First-principles data

[rev-vdW-DF2] layer of H(ads) on Si-terminated hex-MoSi2(10-11), A = 1.07 nm² (remark: not checked against measurements): mean energy of formation per adsorbate from H2(g) at 16.9 per nm² = -0.21 eV, mean energy of formation per adsorbate from H2(g) at 20.6 per nm² = -0.11 eV
[rev-vdW-DF2] an adlayer of CH3C on Si-terminated C49-TiSi2(021) (axes a < c < b), 1.36 nm² cell (remark: not checked against measurements): adlayer formation energy per adsorbate at 0.7/nm², with gaseous CH4 and H2 as reference states = 1.42 eV, adlayer formation energy per adsorbate at 3.7/nm², with gaseous CH4 and H2 as reference states = 1.39 eV, adlayer formation energy per adsorbate at 5.2/nm², with gaseous CH4 and H2 as reference states = 1.63 eV, adlayer formation energy per adsorbate at 7.4/nm², with gaseous CH4 and H2 as reference states = 1.89 eV, adlayer formation energy per adsorbate at 8.1/nm², with gaseous CH4 and H2 as reference states = 2.11 eV
[rev-vdW-DF2] (CH3)3CN overlayer on Mo(321), A = 1.67 nm² (remark: not checked against measurements; a forced packing, past saturation): mean energy of formation per adspecies at a surface density of 4.8 nm⁻², relative to CH4(g), NH3(g) and H2(g) = 1.74 eV, mean energy of formation per adspecies at a surface density of 5.4 nm⁻², relative to CH4(g), NH3(g) and H2(g) = 2.23 eV
[optB88-vdW//rev-vdW-DF2] CH3O overlayer on Ru(10-15), A = 1.35 nm²: mean energy of formation per adspecies at a surface density of 10.3 nm⁻², relative to CH4(g), H2O(g) and H2(g) = 0.61 eV, mean energy of formation per adspecies at a surface density of 11.1 nm⁻², relative to CH4(g), H2O(g) and H2(g) = 0.76 eV